First-principles data

formula & space group & functional & result & measured \\
\hline
CoRuS4 & P21/c & DFT (r2SCAN) & B/G 1.42; P-wave velocity V$_{P}$ 7.07 km/s; v$_{t}$ 4.26 km/s; average elastic wave velocity v$_{m}$ 4.71 km/s; θ$_{D}$ 574 K; minimal lattice thermal conductivity (k$_{min}$) 1.5 W m-1 K-1 & - \\
monoclinic Cs$_{2}$PbI$_{4}$ & C2/m, no. 12 & hybrid DFT (HSE06) & theoretical minimum direct band gap 3.34 eV; bandgap calculated with spin–orbit coupling (SOC) 2.50 eV; theoretical smallest direct gap including spin–orbit coupling (SOC) 2.67 eV & - \\
orthorhombic Zr$_{3}$BP & Cmcm, no. 63 & DFT (r2SCAN) & nearest-neighbour bond length d(Zr–B) 2.35 Å; nearest-neighbour bond length d(Zr–P) 2.69 Å & - \\
SmCoSi2 & Cmcm & DFT (r2SCAN) & interband ε$_{2}$ averaged over 800–2500 nm 24 & - \\
triclinic C$_{11}$H$_{15}$NO$_{5}$ & P$\bar{1}$, no. 2 & r²SCAN with spin–orbit coupling & valence-band spin splitting 0.00 meV; VB spin-splitting coefficient α 0.00 eV Å; magnitude of the conduction-band spin splitting 0.00 meV; coefficient α of the linear-in-k spin splitting in the conduction band 0.00 eV Å & - \\
KInGe2O6 & C2/c & DFT (r2SCAN) & magnitude of the In quadrupole coupling constant 62.8 MHz; position of the highest-frequency peak in the indium NQR spectrum 9.71 MHz; electric field gradient V$_{zz}$ at Ge -8.16 ×10²¹ V/m²; η$_{Q}$(Ge) 0.24; magnitude of the Ge quadrupole coupling constant 38.7 MHz; position of the highest-frequency peak in the germanium NQR spectrum 6.42 MHz & - \\
teepleite (Na$_{2}$[B(OH)$_{4}$]Cl) & - & r²SCAN shifted to the HSE06 gap & direct absorption edge (α = 1 μm⁻¹) 7.42 eV; theoretical onset–gap separation (E$_{onset}$ − E$_{gap}$) 0.73 eV; direct absorption edge (α = 10 μm⁻¹) 8.13 eV; direct-transition absorption coefficient α(589 nm) 0.00 per μm; ideal solar cell efficiency for a 0.5 μm thick absorber with direct absorption only 0.0 % & - \\
monoclinic Ag$_{2}$Sn$_{3}$Se$_{4}$ & C2/m, no. 12 & r²SCAN+rVV10 shifted to the HSE06 gap & b-axis refractive index at 589 nm 4.67; index of refraction at 589 nm along a principal axis tilted 22° from a 4.34; refractive index (589 nm, 59° from c) 4.75 & - \\
Ba3NBr3 & C2/m & r²SCAN+rVV10 & convex hull distance ΔE$_{hull}$ 7 meV/atom; cohesion energy 4.22 eV/atom; density 4.51 g/cm^3 & - \\
monoclinic Y$_{2}$MnFeO$_{6}$ & P2$_{1}$/c, no. 14 & r²SCAN+U & electron effective mass along the b axis 1.0 m_e; electron effective mass along the a axis 1.3 m_e; effective mass of electrons along the ab-plane normal 3.2 m_e & - \\
triclinic K$_{2}$RhPu$_{3}$O$_{12}$ & P1, no. 1 & r²SCAN+U & absolute value of the spin moment μ$_{S}$ at the Rh site (SOC included) 0.15 μ_B; absolute value of the spin moment μ$_{S}$ at the O site (SOC included) 0.10 μ_B; net μ$_{spin}$ (SOC) 4.79 μB per formula unit & - \\
SrMn3(BO3)4 & C2 & r²SCAN+U & electric field gradient V$_{zz}$ at Sr -4.34 ×10²¹ V/m²; η$_{Q}$(Sr) 0.25; magnitude of the Sr quadrupole coupling constant 32.0 MHz; position of the highest-frequency peak in the strontium NQR spectrum 5.31 MHz & - \\
triclinic calcium manganese pyrophosphate & P$\bar{1}$, no. 2 & r²SCAN+U & elastic modulus c$_{45}$ 10.2 GPa; elastic modulus c$_{46}$ 0.8 GPa; elastic modulus c$_{56}$ -1.3 GPa & - \\
monoclinic HfTi$_{2}$Ni$_{2}$Pd$_{2}$As$_{4}$ & Pm, no. 6 & DFT (r2SCAN) & elastic modulus c$_{11}$ 198 GPa; elastic modulus c$_{12}$ 105 GPa; elastic modulus c$_{13}$ 95.5 GPa; elastic modulus c$_{22}$ 219 GPa; elastic modulus c$_{23}$ 114 GPa; elastic modulus c$_{33}$ 257 GPa & - \\
tetragonal Sr$_{2}$CuAu$_{3}$Ge$_{4}$ & P$\bar{4}$m2, no. 115 & DFT (r2SCAN) & Drude plasma frequency 5.04 eV; root-mean-square Fermi velocity 7.50 ×10⁵ m/s; resistivity–mean free path product (ρλ) 15.0 ×10⁻¹⁶ Ω m²; ω$_{p}$,min 4.24 eV; ω$_{p}$,max 5.40 eV; figure of merit ρλ along the optimal transport axis 12.9 ×10⁻¹⁶ Ω m² & - \\
cubic La$_{4}$RhAl & F$\bar{4}$3m, no. 216 & DFT (r2SCAN) & nearest-neighbour Al–Al distance 2.89 Å; nearest-neighbour bond length d(La–Rh) 2.90 Å; nearest-neighbour bond length d(La–Al) 3.51 Å & - \\
tetragonal LaPd$_{2}$AsP & P4/nmm, no. 129 & DFT (r2SCAN) & real permittivity ε′ at 633 nm 2.6; imaginary permittivity ε″ at 633 nm 11 & - \\
tetragonal CaY$_{2}$Mg$_{3}$ & P4/mmm, no. 123 & DFT (r2SCAN) & Drude plasma frequency 3.41 eV; root-mean-square Fermi velocity 3.79 ×10⁵ m/s; resistivity–mean free path product (ρλ) 18.0 ×10⁻¹⁶ Ω m²; ω$_{p}$,min 3.13 eV; ω$_{p}$,max 3.54 eV; figure of merit ρλ along the optimal transport axis 17.1 ×10⁻¹⁶ Ω m² & - \\
triclinic MnNb$_{3}$(PO$_{4}$)$_{6}$ & P1, no. 1 & r²SCAN+U & site-projected magnetic moment of Mn 3.34 μ_B & - \\
LiNO3·3H2O & Cmcm & r²SCAN+rVV10 & ΔH$_{f}$ -1.1 eV/atom & formation enthalpy -1375 kJ/mol for LiNO3(H2O)3 (298 K) \\
orthorhombic Ti$_{6}$MnCo$_{5}$ & Immm, no. 71 & r²SCAN with spin–orbit coupling & magnetic anisotropy constant K 0.0040 MJ/m³; MAE 0.0007 meV per magnetic atom; spin-only saturation magnetization μ₀M_s 0.28 T & - \\
Ra3Tc2O7 & I4/mmm & DFT (r2SCAN) & Bader partial charge averaged over Ra sites 1.60 e; Bader partial charge averaged over Tc sites 2.04 e; Bader partial charge averaged over O sites -1.27 e & - \\
orthorhombic YMgAl$_{3}$ & Cmcm, no. 63 & DFT (r2SCAN) & Fermi-level density of states 0.28 per eV per atom & - \\
monoclinic Ba$_{2}$MgSn$_{3}$ & Cm, no. 8 & DFT (r2SCAN) & average volume per atom 35 Å3/atom & - \\